N2H4* → 2 NH2* on Cp-precovered Ru(10-15) (1.8 Cp/nm²), 1.69 nm² of surface per periodic cell | optB88-vdW//rev-vdW-DF2 (remark: the same calculation in rev-vdW-DF2 missed its lab check on clean surfaces' barriers; any barrier to entering the layer is left out) | ETS relative to the gas-phase reactant -1.47 eV